Calculations on C17H15CdNO6 (C2/c) with r2SCAN+rVV10 shifted to the HSE06 gap yield an onset of direct absorption at 1 per μm of 4.31 eV, a calculated onset above band gap of 0.04 eV, an onset of direct absorption at 10 per μm of 4.42 eV, a direct absorption at 589 nm of 0.00 per μm and an efficiency of an ideal solar cell 0.5 μm thick by direct absorption of 0.0 %.
Calculations on Sr₇Y₆F₃₁ (R3) with DFT (r2SCAN) yield an electron mass (in the ab plane) of 1.6 m_e and an electron mass (along c) of 2.0 m_e.
With DFT (r2SCAN), we obtain for Zr2Pt2AlSb (I-42d) an elastic constant (C11) of 223 GPa, an elastic constant (C12) of 107 GPa, an elastic constant (C13) of 105 GPa, an elastic constant (C33) of 220 GPa, an elastic constant (C44) of 74.3 GPa and an elastic constant (C66) of 73.8 GPa.
With r2SCAN+U+rVV10, we obtain for NaCuMnCl₅ (C2/c) an energy above hull of 149 meV/atom and a density of 2.66 g/cm³.
With DFT (r2SCAN), we obtain for Pd₈Pt₃Au (P1̄) a site moments (Au) of 0.06 μB.
With DFT (r2SCAN), we obtain for Ba2Ni5Sn4 (C2/m) a reflectance (450 nm) of 39 %, a reflectance (550 nm) of 41 %, a reflectance (633 nm) of 48 % and a reflectance (650 nm) of 49 %.
With DFT (r2SCAN), we obtain for Hf₂RhGa₂ (P4/mbm) a mean Bader basin volume (Hf) of 14.8 Å³, a mean Bader basin volume (Rh) of 21.9 Å³ and a mean Bader basin volume (Ga) of 17.1 Å³.
Calculations on RbLiNbF₆ (P3̄1c) with DFT (r2SCAN) yield a mean electron mass of 47.00 electron masses.
Calculations on GdC₂ (gadolinium dicarbide) (I4/mmm) with DFT (r2SCAN) yield an energy of formation of -0.31 eV per atom. In the lab, GdC2 (I4/mmm) shows a formation enthalpy of -25 kcal/mol (298 K).
With DFT (r2SCAN), we obtain for Ni₂Ir (I4/mmm) a colour CIELAB (L*) of 86, a colour CIELAB (a*) of 3, a colour CIELAB (b*) of 1 and a colour CIELAB (C*) of 3.
With r2SCAN+U, we obtain for Sr₃FeTa₂O₉ (C2/m) an energy above hull of 5 meV/atom, a density of 6.98 g/cm³ and a formation energy with spin-orbit coupling of -3.161 eV/atom.
With r2SCAN+rVV10, we obtain for Cu3Pt3Te8 (R-3m) a reflectance (450 nm) of 47 %, a reflectance (550 nm) of 50 %, a reflectance (633 nm) of 49 % and a reflectance (650 nm) of 50 %.
With r2SCAN+rVV10 shifted to the HSE06 gap, we obtain for BaCuBr₃ (P2₁/c) a refractive index at long wavelengths of 1.91, an electronic permittivity of 3.65, a refractive index at 589 nm of 1.95, a birefringence at long wavelengths of 0.036, a birefringence at 589 nm of 0.040 and a Abbe number of 30.
Calculations on ErFe2Ge2 (I4/mmm) with DFT (r2SCAN) yield an interband ε2 (3 eV) of 10 and an interband ε2 (5 eV) of 9.6.
Calculations on Gd3Rh2Ag (P4/mmm) with DFT (r2SCAN) yield a calculated band gap of 0.00 eV.
With r2SCAN+rVV10 shifted to the HSE06 gap, we obtain for C₁₂H₉ClN₄O₃ (Cc) a refractive index at 589 nm (at 39° from c) of 1.78, a refractive index at 589 nm (at 33° from a) of 2.10 and a refractive index at 589 nm (along b) of 2.14.
With DFT (r2SCAN), we obtain for Y2AgP2O (C2/m) a hole mass (along b) of 0.35 m_e, a hole mass (at 12° from a) of 0.38 m_e and a hole mass (at 12° from the normal to the ab plane) of 0.47 m_e.
Calculations on CaAgSbTe3 (P21/m) with r2SCAN+rVV10 yield an electrons per atom (filled shells, Ag 4d) of 9.9, a band centre from the valence band top (filled shells, Ag 4d) of -4.28 eV, an electrons per atom (filled shells, Sb 5s) of 2.0, a band centre from the valence band top (filled shells, Sb 5s) of -8.79 eV, an electrons per atom (filled shells, Sb 5p) of 2.6 and an electrons per atom (filled shells, Te 5s) of 1.9.
With r2SCAN + spin-orbit coupling, we obtain for CaYCuS3 (Pnma) a valence spin splitting of 0.00 meV, a valence spin splitting coefficient α of 0.00 eV Å, a conduction spin splitting of 0.00 meV and a conduction spin splitting coefficient α of 0.00 eV Å.
With r2SCAN+rVV10, we obtain for RuBrF4 (P1) a volume of 18.4 Å³ per atom.
Calculations on Cs₂RbAlCl₆ (Fm3̄m) with r2SCAN+rVV10 shifted to the HSE06 gap yield a refractive index at long wavelengths of 1.65, an electronic permittivity of 2.74, a refractive index at 589 nm of 1.67, a Abbe number of 50, an onset of direct absorption at 1 per μm of 6.67 eV and a calculated onset above band gap of 0.45 eV.
With r2SCAN shifted to the HSE06 gap, we obtain for Ca₂CuZn₂P₃ (P6₃/mmc) a refractive index at 589 nm (across c) of 3.63 and a refractive index at 589 nm (along c) of 3.45.
Calculations on Rb₂Tl₂SnBr₆ (C2/m) with r2SCAN+rVV10 yield an electron mass (along b) of 0.38 m_e, an electron mass (at 13° from the normal to the ab plane) of 0.39 m_e and an electron mass (at 13° from a) of 1.6 m_e.
With DFT (r2SCAN), we obtain for TiAs2 (Pnma) a unscreened plasma energy of free electrons of 1.89 eV, a least unscreened plasma energy over polarisations of 1.35 eV, a lowest plasmon of 19.78 eV, a sunlight absorbed by an opaque piece of 45 %, a daylight through a 10 nm film of 14 % and a width of hyperbolic range of 0.00 eV.
With DFT (r2SCAN), we obtain for Rh₂CoAl (Fm3̄m) an energy of formation of -0.54 eV per atom.
Calculations on Fr₂Li₃At₅ (C2/m) with r2SCAN+rVV10 yield an electrons per atom (filled shells, At 6p) of 5.7 and a band centre from the valence band top (filled shells, At 6p) of -1.08 eV.
Calculations on La₄P₃Te (P6₃/mmc) with r2SCAN+rVV10 yield an interband ε2 (0.5 eV) of 23, an interband ε2 (0.75 eV) of 17, an interband ε2 (1 eV) of 3.4, an interband ε2 (1.25 eV) of 0.63, an interband ε2 (1.5 eV) of 0.40 and an interband ε2 (2 eV) of 5.8.
Calculations on Sc₁₆O₁₅ (R3̄m) with DFT (r2SCAN) yield a mean Bader charge (Sc) of 1.51 e and a mean Bader charge (O) of -1.60 e.
Calculations on BaTeO₄ (barium tellurate) (Pbcn) with r2SCAN shifted to the HSE06 gap yield an onset of direct absorption at 1 per μm of 5.02 eV, a calculated onset above band gap of 0.80 eV, an onset of direct absorption at 10 per μm of 5.42 eV, a direct absorption at 589 nm of 0.00 per μm and an efficiency of an ideal solar cell 0.5 μm thick by direct absorption of 0.0 %.
With r2SCAN + spin-orbit coupling, we obtain for Ni₆PtSb (P6̄m2) a magnetic anisotropy constant of -3.96 MJ/m³, a magnetic anisotropy energy of -0.34 meV per magnetic atom and a spin magnetisation of 0.39 T.
With r2SCAN+rVV10, we obtain for RbAgPS₃ (C2/m) a field gradient Vzz (Rb) of -1.48 ×10²¹ V/m², a field gradient's asymmetry (Rb) of 0.73, a quadrupole coupling size (Rb) of 4.76 MHz, a highest NQR line (Rb) of 2.58 MHz, a field gradient Vzz (Ag) of -22.1 ×10²¹ V/m² and a field gradient's asymmetry (Ag) of 0.16.
With r2SCAN+rVV10, we obtain for In₂BiAs (I4̄2d) a nearest neighbours (In–As) of 2.65 Å and a nearest neighbours (In–Bi) of 2.89 Å.